| Formula | Symmetry | Functional | Result |
|---|---|---|---|
| TlDyTe₂ | R-3m | r2SCAN meta-GGA | shear modulus 21 GPa; Young's modulus 52 GPa |
| Sc2SiCl2 | R-3m | r2SCAN+D4 | volume 22 Å³/atom |